First-principles data

We ran DFT (r2SCAN) on Sc5Pt3 (P4/ncc) and found that its minimum Sc–Pt interatomic distance is 2.73 angstrom. When C22H18N4O2S2 (P-1) is calculated with r2SCAN+rVV10, the m*_h (14° off [10−1]) is 2.2 m_e and the hole effective mass at 3° from the b axis is 13 m_e. When KHSO5·H2O (C2/c) is calculated with r2SCAN+rVV10, the mean atomic volume is 11 Å³ per atom. We ran DFT (r2SCAN) on recoil-free γ-ray resonance absorption by tin-119 in Sn6Rh4La (I-42m) and found that its average isomer shift relative to CaSnO3 or SnO2 is 1.87 mm/s. When SnNb2Ti (P42/mmc) is calculated with DFT (r2SCAN), the D(E_F) with spin-orbit interaction is 1.16 per eV per atom. We ran DFT (r2SCAN) on AlFe (Cm) and found that its total magnetic moment per atom is 0.0 μB per atom. We ran r2SCAN+rVV10 on K3YSc2Se6 (C2/m) and found that its ⟨V_Bader⟩(K) is 20.9 Å3, its ⟨V_Bader⟩(Y) is 15.1 Å3, its ⟨V_Bader⟩(Sc) is 11.0 Å3 and its ⟨V_Bader⟩(Se) is 36.7 Å3. We ran r2SCAN+rVV10 on Cs4NpO5 (I4) and found that its electron DOS effective mass is 24 m_e, its N_c at room temperature is 2.9e+21 cm⁻³, its E(next same-spin CB) − E(lowest CB) is 0.42 eV, its density-of-states mass m_d* for holes is 27 m_e, its effective valence band density of states (300 K) is 3.5e+21 cm⁻³ and its separation of the two highest valence bands in the VBM spin channel is 0.58 eV. We ran r2SCAN+rVV10 on LaInGeSe4 (P21) and found that its incompressibility is 25 GPa. When NpAlF6 (Fm-3m) is calculated with DFT (r2SCAN), the mean atomic volume is 18 Å³ per atom. When pseudolyonsite (V2Cu3O8) is calculated with DFT (r2SCAN), the elastic modulus c46 is -16.0 GPa. When Al4Zn2Hf3 (C2/m) is calculated with DFT (r2SCAN), the V_zz(Zn) is 2.37 ×10²¹ V/m², the η of the EFG at Zn is 0.02, the magnitude of e²qQ/h at the Zn site is 7.00 MHz and the highest-frequency Zn NQR line is 2.10 MHz. We ran DFT (r2SCAN) on L10 PtPd and found that its worst-axis ρ_0λ is 4.90 ×10⁻¹⁶ Ω m² and its spin polarization of the current is -5 %. We ran DFT (r2SCAN) on Ga2Rh5Y3 (P4/mbm) and found that its Y 4d contribution to N(E_F) in states per eV per Y atom is 0.43, its Rh 4d contribution to N(E_F) in states per eV per Rh atom is 0.34, its Ga 4s contribution to N(E_F) in states per eV per Ga atom is 0.066 and its Ga 4p contribution to N(E_F) in states per eV per Ga atom is 0.32. When La2Ag3Zn2 (Cmcm) is calculated with DFT (r2SCAN), the mean atomic volume is 23 Å³ per atom. We ran DFT (r2SCAN) on CuNi3Ba2Si2 (P3m1) and found that its ⟨V_Bader⟩(Ba) is 28.1 Å3, its ⟨V_Bader⟩(Ni) is 16.3 Å3, its ⟨V_Bader⟩(Cu) is 16.1 Å3 and its ⟨V_Bader⟩(Si) is 19.7 Å3.